orthorhombic CrN (No. 59) by DFT-r2SCAN (remark: metallic, and in good metals electrons carry most of the heat) -> K/μ 2.32, longitudinal sound velocity 6.76 km/s, shear wave velocity 3.54 km/s, Debye-averaged speed of sound 3.96 km/s, Debye temperature TD 527 K, amorphous limit of the lattice thermal conductivity 1.5 W/(m K)
orthorhombic SrIrIn4 (No. 51) by DFT-r2SCAN (remark: metallic, and in good metals electrons carry most of the heat) -> K/μ 1.69, longitudinal sound velocity 3.74 km/s, shear wave velocity 2.15 km/s, Debye-averaged speed of sound 2.39 km/s, Debye temperature TD 246 K, amorphous limit of the lattice thermal conductivity 0.53 W/(m K)
tetragonal SrAg8Ga4 (No. 139) by DFT-r2SCAN (remark: metallic, and in good metals electrons carry most of the heat) -> K/μ 4.17, longitudinal sound velocity 3.58 km/s, shear wave velocity 1.53 km/s, Debye-averaged speed of sound 1.73 km/s, Debye temperature TD 195 K, amorphous limit of the lattice thermal conductivity 0.53 W/(m K)
rhombohedral MgFeO3 (No. 148) by r2SCAN+U -> K/μ 1.92, longitudinal sound velocity 8.11 km/s, shear wave velocity 4.50 km/s, Debye-averaged speed of sound 5.01 km/s, Debye temperature TD 693 K, amorphous limit of the lattice thermal conductivity 2.1 W/(m K)
monoclinic Zr2TiNiPd3As4 (No. 6) by DFT-r2SCAN (remark: metallic, and in good metals electrons carry most of the heat) -> K/μ 2.40, longitudinal sound velocity 5.18 km/s, shear wave velocity 2.68 km/s, Debye-averaged speed of sound 3.00 km/s, Debye temperature TD 346 K, amorphous limit of the lattice thermal conductivity 0.88 W/(m K)
tetragonal Cs4PtS (No. 123) by DFT-r2SCAN -> K/μ 2.65, longitudinal sound velocity 2.18 km/s, shear wave velocity 1.09 km/s, Debye-averaged speed of sound 1.22 km/s, Debye temperature TD 102 K, amorphous limit of the lattice thermal conductivity 0.19 W/(m K)
trigonal Ba8Ta7O24 (No. 156) by DFT-r2SCAN (remark: metallic, and in good metals electrons carry most of the heat) -> K/μ 2.10, longitudinal sound velocity 5.12 km/s, shear wave velocity 2.76 km/s, Debye-averaged speed of sound 3.09 km/s, Debye temperature TD 377 K, amorphous limit of the lattice thermal conductivity 1.0 W/(m K)
CsCl-type ErMg by DFT-r2SCAN (remark: metallic, and in good metals electrons carry most of the heat) -> K/μ 1.78, longitudinal sound velocity 3.67 km/s, shear wave velocity 2.08 km/s, Debye-averaged speed of sound 2.32 km/s, Debye temperature TD 231 K, amorphous limit of the lattice thermal conductivity 0.49 W/(m K)